Simulation summary

| compound | case | method | remark | result |
|---|---|---|---|---|
| Ge(OH)$_3$-GeH$_3$ + CH3COOOH reaction (aqueous Ge-Ge oxidation, cluster model of Ge) | stepwise oxidative pathway, 1 M etchant, 3 added explicit waters | ωB97M-V/SMD//B3LYP-D4 | this method missed its lab check; ωB97M-V's barriers for Ge and SiGe are far above those from measured etch rates | Gibbs free energy barrier at 25 °C (largest rise from the reactants or any preceding minimum) 120.5 kJ/mol; decadic logarithm of the Eyring–Polanyi rate per bond in s⁻¹ at 25 °C with etchant at 1 mol dm⁻³ -8.3; log_10 of the per-bond second-order Eyring rate constant (M⁻¹ s⁻¹) at 25 °C in the dilute limit -8.3 |
| the aqueous cleavage of the Si-O bond of SiF3-OGe(OH)3 (a cluster model of SiGe's oxide) by water | 3 further explicit waters, in pure water, associative path | PBE0-D3(BJ)/SMD//B3LYP-D4 | this method missed its lab check | Gibbs free energy barrier at 25 °C (largest rise from the reactants or any preceding minimum) 27.6 kJ/mol; log10 of the pseudo-first-order Eyring rate constant per bond in s⁻¹ at 25 °C in pure water 8.0 |
| hydrolysis of the Ge–O bond in the GeO$_2$ cluster model Ge(OGeH$_3$)(OH)$_2$-OGeH$_3$ by H2O in aqueous solution | associative mechanism, in pure water, 3 extra water molecules treated explicitly | LC-ωPBE-D3(BJ)/SMD//B3LYP-D4 | this method missed its lab check | Gibbs free energy barrier at 25 °C (largest rise from the reactants or any preceding minimum) 67.4 kJ/mol; log10 of the pseudo-first-order Eyring rate constant per bond in s⁻¹ at 25 °C in pure water 1.0 |
| reaction in water of the HF$_2$⁻ anion with the silicon nitride model compound Si(NH$_2$)$_2$(OH)-NHSiH$_3$ to break the Si–N bond | 3 added explicit waters, c(etchant) = 1 mol/L, associative path instead of the lowest path located | PBE0-D3(BJ)/SMD//B3LYP-D4 | this method missed its lab check; ωB97M-V's Si-N barriers are far below those from measured etch rates | Gibbs free energy barrier at 25 °C (largest rise from the reactants or any preceding minimum) 78.4 kJ/mol |
| the aqueous cleavage of the Ge-Si bond of GeH3-SiH3 (a cluster model of SiGe) by water | 3 further explicit waters, in pure water, direct path with no adduct | r2SCAN-D4/SMD//B3LYP-D4 | this method missed its lab check; ωB97M-V's barriers for Ge and SiGe are far above those from measured etch rates | Gibbs free energy barrier at 25 °C (largest rise from the reactants or any preceding minimum) 195.5 kJ/mol; log10 of the pseudo-first-order Eyring rate constant per bond in s⁻¹ at 25 °C in pure water -21.5 |
| aqueous cleavage of the B-O bond of B(OH)2-OSi(OH)3 (a cluster model of borosilicate glass) by water (helped by F⁻) | 3 extra explicit H2O, [etchant] = 1 M, associative pathway | PBE0-D3(BJ)/SMD//B3LYP-D4 | this method missed its lab check | Gibbs free energy barrier at 25 °C (largest rise from the reactants or any preceding minimum) 42.2 kJ/mol; decadic logarithm of the Eyring–Polanyi rate per bond in s⁻¹ at 25 °C with etchant at 1 mol dm⁻³ 5.4 |
| aqueous cleavage of the Si-C bond of Si(OH)3-C≡CH (a cluster model of a low-k film, as made or after a plasma) by HF2⁻ | 3 added explicit waters, c(etchant) = 1 mol/L, associative path instead of the lowest path located | r2SCAN-D4/SMD//B3LYP-D4 | this method missed its lab check | Gibbs free energy barrier at 25 °C (largest rise from the reactants or any preceding minimum) 57.2 kJ/mol |
| aqueous cleavage of the Al-O bond of [Al(OH)(H2O)4-OH2]²⁺ by water | neat H₂O, water-exchange pathway, 3 added explicit H₂O | ωB97M-V/SMD//B3LYP-D4 | this method missed its lab check; continuum solvation is poor at so high a charge; ωB97M-V's barriers on metals are below measured ones | Gibbs free energy barrier at 25 °C (largest rise from the reactants or any preceding minimum) 31.6 kJ/mol; log10 of the pseudo-first-order Eyring rate constant per bond in s⁻¹ at 25 °C in pure water 7.3 |
| oxidative attack by aqueous peroxyacetic acid on the Ge–H bond of the Ge model cluster Ge(GeH$_3$)$_2$F-H | 3 additional explicit water molecules, 1 M etchant, single-step oxidation, alternative to the lowest pathway found | LC-ωPBE-D3(BJ)/SMD//B3LYP-D4 | this method missed its lab check; ωB97M-V's barriers for Ge and SiGe are far above those from measured etch rates | Gibbs free energy barrier at 25 °C (largest rise from the reactants or any preceding minimum) 149.7 kJ/mol |
| aqueous reaction Si(CH$_3$)$_3$-CH$_3$ + H2O (Si–C cleavage, low-k organosilicate cluster model) | alt. to lowest path found, direct mechanism with no adduct intermediate, pure H₂O, 3 additional explicit H₂O | LC-ωPBE-D3(BJ)/SMD//B3LYP-D4 | this method missed its lab check | Gibbs free energy barrier at 25 °C (largest rise from the reactants or any preceding minimum) 238.6 kJ/mol |
| breaking of the Si-Si dimer bond of SiH-Si by OH⁻ in aqueous solution (silicon modeled as a nine-atom Si(100) cage, terminated with H) | 3 extra explicit H2O, [etchant] = 1 M, associative pathway | ωB97M-V/SMD//B3LYP-D4 | this method missed its lab check | Gibbs free energy barrier at 25 °C (largest rise from the reactants or any preceding minimum) 48.5 kJ/mol; decadic logarithm of the Eyring–Polanyi rate per bond in s⁻¹ at 25 °C with etchant at 1 mol dm⁻³ 4.3; log_10 of the per-bond second-order Eyring rate constant (M⁻¹ s⁻¹) at 25 °C in the dilute limit 4.3 |
| Si-C bond breaking by HF$_2$⁻ in the water-solvated SiF$_3$-CH$_3$ cluster model of a low-permittivity organosilicate | no further explicit waters, etchant at 1 mol/L, associative path | ωB97M-V/SMD//B3LYP-D4 | this method missed its lab check; with so few waters the separated reactants lie too high, so the etchant seems too reactive | Gibbs free energy barrier at 25 °C (largest rise from the reactants or any preceding minimum) 114.1 kJ/mol; decadic logarithm of the Eyring–Polanyi rate per bond in s⁻¹ at 25 °C with etchant at 1 mol dm⁻³ -7.2; log_10 of the per-bond second-order Eyring rate constant (M⁻¹ s⁻¹) at 25 °C in the dilute limit -5.4 |
| Si-N bond breaking by acid hydrolysis (H$_3$O⁺ in water, Si3N4 cluster model Si(NHSiH$_3$)$_2$F-NHSiH$_3$) | 3 added explicit waters, c(etchant) = 1 mol/L, associative path instead of the lowest path located | r2SCAN-D4/SMD//B3LYP-D4 | this method missed its lab check; ωB97M-V's Si-N barriers are far below those from measured etch rates | Gibbs free energy barrier at 25 °C (largest rise from the reactants or any preceding minimum) 52.9 kJ/mol |
| hydrolysis of the Si–O bond in the SiO$_2$ cluster model SiF$_3$-OSi(OH)$_2$F by H2O in aqueous solution | associative mechanism, in pure water, 3 extra water molecules treated explicitly | PBE0-D3(BJ)/SMD//B3LYP-D4 | this method missed its lab check | Gibbs free energy barrier at 25 °C (largest rise from the reactants or any preceding minimum) 25.3 kJ/mol; log10 of the pseudo-first-order Eyring rate constant per bond in s⁻¹ at 25 °C in pure water 8.4 |
| breaking of the Si-C bond in a cluster model of SiC or SiCO, Si(CH$_2$SiH$_3$)(OH)$_2$-CH$_2$SiH$_3$, by H2O in the aqueous phase | in neat water with 3 additional explicit waters, direct route without adduct formation | DLPNO-CCSD(T)/CBS//B3LYP-D4 plus ωB97M-V/SMD solvation | this method missed its lab check | Gibbs free energy barrier at 25 °C (largest rise from the reactants or any preceding minimum) 199.4 kJ/mol; log10 of the pseudo-first-order Eyring rate constant per bond in s⁻¹ at 25 °C in pure water -22.1 |
| aqueous cleavage of the Si-O bond of Si(CH=CH2)(OH)2-OSiH3 (a cluster model of a low-k film or a silane's monolayer) by water (helped by H3PO4) | 3 extra explicit H2O, [etchant] = 1 M, associative pathway | PBE0-D3(BJ)/SMD//B3LYP-D4 | this method missed its lab check | Gibbs free energy barrier at 25 °C (largest rise from the reactants or any preceding minimum) 81.3 kJ/mol; decadic logarithm of the Eyring–Polanyi rate per bond in s⁻¹ at 25 °C with etchant at 1 mol dm⁻³ -1.5 |